Calculated properties

r²SCAN predicts that ScMnB2 [Pnma] (no spin) has a crystal density of 4.96 g/cm^3, a cohesive energy of the solid of 5.48 eV atom⁻¹ and a total DOS at the Fermi energy of 0.123 per eV per atom.
r²SCAN+D4 gives orthorhombic BrF₃ [P2₁2₁2₁] a dominant Raman peak position (shifts > 50 cm⁻¹) of 621 1/cm, a Raman scattering efficiency of the strongest peak above 50 cm⁻¹ of 450.4 10⁻⁹ per cm and steradian, a total Raman scattering efficiency above 50 cm⁻¹ (excluding LO modes) of 1643.5 10⁻⁹ per cm and steradian, a Raman peak area ratio A_strongest/A_total for non-LO modes above 50 cm⁻¹ of 27 % and a maximum phonon frequency ω_max at the Gamma point (no NAC) of 624 1/cm.
r²SCAN+rVV10 predicts that monoclinic Ti₂ZrS₆ [C2/m] (remark: without LO-TO splitting) has an ω_max(Γ) of 375 1/cm.
r²SCAN predicts that tetragonal Be₂CuIr [P4/mmm] has a V/N of 10.2 A^3/atom.
r²SCAN+rVV10 predicts that tetragonal HgNa₂SiS₄ [I-4] has a V/N of 23.8 A^3/atom.
r²SCAN+rVV10 predicts that fergusonite NbLuO₄ has a formation energy per atom of -3.48 eV atom⁻¹.
r²SCAN gives tetragonal PtLi₂Si [P4₂/mmc] a ⟨ε_2^inter⟩ (λ = 800–2500 nm) of 21.6, a volume-normalized absorption cross-section of a small spherical particle in water, averaged over λ = 700–1350 nm of 6.7 μm² per μm³ and a volume-normalized absorption cross-section of a small spherical particle in water, averaged over λ = 400–700 nm of 19.1 μm² per μm³.
GGA-PBEsol predicts that cubic antiperovskite AlLa₃N has a room-temperature resistivity of 32.3 μΩ-cm.